Calculations on brittle cleavage along a (111) sheet of Rh solutes occupying Ir lattice sites in cubic Ir (iridium) (Fm-3m, #225) (Rh areal density 3.91 nm⁻², i.e. 1 per 4 in-plane primitive cells, uncharged cell, interlayer spacing 2.22 Å at the cut) with DFT-r2SCAN (remark: not checked against measurements) yield a change in the rigid work of separation per Rh atom (from the pure crystal's) of 0.01 eV, a peak traction (in rigid separation) of 41.8 GPa and a relative change in the peak traction (from the pure crystal's) of -1.5 %.